OH-terminated amorphous HfO2 (6.7 OH nm⁻²), reaction GaCl3 → GaCl2* + Cl* at a full inhibitor layer of aniline (bound by aniline + OH* → C6H6N* + H2O; 4.2 per nm²), less one molecule per cell,, 1.19 nm² cell, gas at 10 Pa by transition-state theory on r2SCAN+rVV10 (remark: not checked against measurements; one patch of a glass that a learned potential made; with estimated vibrations) → log10(A / s⁻¹) for the reaction from the adsorbed state at 250 °C 12.8, log10 k_fwd (k_fwd in s⁻¹, adsorbed reactant) at 250 °C 8.1
TiN(100) (clean surface), reaction [C6H6N]* + Mo(MeCp)(CO)2(NO) → [C6H6N]Mo(MeCp)(CO)(NO)* + CO (Mo(MeCp)(CO)2(NO) = dicarbonyl(methylcyclopentadienyl)(nitrosyl)molybdenum) at a full inhibitor layer of aniline (bound by aniline → C6H6N* + ½ H2; 4.5 per nm²), less one molecule per cell,, 1.78 nm² cell by r2SCAN+rVV10 (remark: not checked against measurements; from a constrained structure, not a true saddle) → transition-state energy referenced to the reactants at infinite separation 0.80 eV